compound & symmetry & system & theory & remark & result \\
\hline
3C-SiC & F-43m & Mn on Si's site, 3C polytype, charge +1, spin 1, about Td symmetry, nucleus: Mn with 4 C at 1.92 Å, part of the defect and with the most spin & PBEsol on HSE06 geometries & transition-metal guests' couplings missed their lab check; may be spin-contaminated; the orbital term is left out, and may be large & isotropic hyperfine constant a of ⁵⁵Mn -75.6 MHz; A_aniso(⁵⁵Mn) (A∥ = A_iso + 2A_aniso) 0.00 MHz \\
p(2×2) asymmetric-dimer phase of bare Ge(100) & - & band of the Mo-O stretch of O bonded to Ge and Mo (one mode per cell) at the reacting site after the step MoO2Cl* → MoO2* + Cl* (earlier: MoO2Cl2 dissociates at its bond to Cl), simulation cell of 1.3 nm² & PBEsol & not checked against measurements; the product may have lower forms & surface-normal component of the infrared intensity per cell 2.8 km/mol \\
substrate-free HfO2 film 8 cation layers thick, cut parallel to the (011) plane of the non-polar Pbcn crystal & - & indexed with a = 4.9 Å, b = 5.7 Å, c = 5.2 Å, coverage of 2 H2O per 38 Å² on each surface & r2SCAN+rVV10 & not checked against measurements; sensitive to the arrangement of H & bulk-referenced out-of-plane strain between cation planes 7 and 8 (labeled from the higher-vacuum-level side) -3.1 % \\
oxygen vacancy near the interface between Al2O3 and Ga-terminated GaAs(001) & - & 5.9 Å into the amorphous Al2O3 from interface 2, the lower cation-terminated (001) face of GaAs against Al2O3, at a site bonded to 3 Al & HISS & one site in one model; one charge is only metastable; the glass itself may hold the carrier; includes a wider rearrangement of the stack; a lower structure may be missing; the same calculation in HSE06 missed its lab check & defect transition level (+2/+1) above EV of GaAs 2.58 eV \\